bare noncrystalline HfO2, reaction [C6H5N]H* + Hf(NMe2)4 → [C6H5N]Hf(NMe2)3* + HNMe2 (Hf(NMe2)4 = tetrakis(dimethylamido)hafnium) at a full inhibitor layer of aniline (bound by aniline → C6H6N* + H*; 1.7 per nm²), less one molecule per cell,, in-plane cell area 1.19 nm² / ωB97M-V//r²SCAN+rVV10 (remark: not checked against measurements; one patch of a glass that a learned potential made; the reference layer relaxed to a lower form) / saddle-point energy relative to the isolated reactants: -2.07 eV / transition-state energy relative to the adsorbed state: 1.40 eV / energy of the adsorbed products relative to the separated reactants: -3.10 eV / reaction energy between isolated reactants and isolated products: -2.21 eV